Simulation summary

Formula  Space group  System  Method  Remark  Surface energy σ [J/m^2]
Pr2BC2(110) surface  I4/mmm, no. 139  -  r2SCAN meta-GGA  -  0.97
Tc2Os3C(10-11) surface  P-6m2, no. 187  -  r2SCAN meta-GGA  -  3.67
Zn7Ga24O4N26(010) surface  Imm2, no. 44  -  r2SCAN meta-GGA  -  0.41
WRuB4(10-10) surface  P-6m2, no. 187  -  r2SCAN meta-GGA  -  2.72
SnTa2O6(100) surface  C2/c, no. 15  -  r²SCAN+rVV10  -  0.68
ScInTe3(010) surface  Cmc2_1, no. 36  -  r²SCAN+rVV10  -  0.13
Pb4Bi3(321) surface  I-43d, no. 220  -  r²SCAN+rVV10  -  0.49
PrW2Si2C(001) surface  P4/mmm, no. 123  different surface termination  r2SCAN meta-GGA  -  1.63
Sr2AgHg2(AsO4)3(101) surface  I4_1/acd, no. 142  -  r2SCAN meta-GGA  perhaps lowered by a distortion  0.79
ordered In0.8Ga0.2N(120) surface  Pna2_1, no. 33  -  r²SCAN+rVV10  -  1.78
Ca2MgPd3  R-3m  (0001) surface  r2SCAN meta-GGA  -  1.08
Hf5Ge3B(0001) surface  P6_3/mcm, no. 193  -  r2SCAN meta-GGA  -  2.04
Sn4Sb(510) surface  C2/m, no. 12  -  r2SCAN meta-GGA  -  0.45
TiSnF6  P1  (001) surface  r2SCAN meta-GGA  may be polar  0.26
Li3MgBiSe  R3m  (11-20) surface  r²SCAN+rVV10  -  0.51
2H-TaS2(0001) surface  P6_3/mmc, no. 194  -  r²SCAN+rVV10  -  0.19
K2Cu3Se3(11-22) surface  P6_3/mcm, no. 193  -  r²SCAN+rVV10  -  0.35
Fe3Pt(210) surface  Pm-3n, no. 223  -  r2SCAN meta-GGA  -  2.22
PbAs2Te4(22-1) surface  C2/c, no. 15  -  r²SCAN+rVV10  -  0.32
MgGa2SiN4(230) surface  Pmn2_1, no. 31  -  r2SCAN meta-GGA  -  1.91
Ag2SnTeSe2(100) surface  Cmc2_1, no. 36  -  r²SCAN+rVV10  -  0.28
SrMg2N2(10-10) surface  P6_3/mmc, no. 194  -  r2SCAN meta-GGA  -  1.02
CeTh4O10(102) surface  I4/mmm, no. 139  -  r2SCAN meta-GGA  -  1.17
La5Ge3N(100) surface  P4/ncc, no. 130  -  DFT (PBEsol)  -  0.81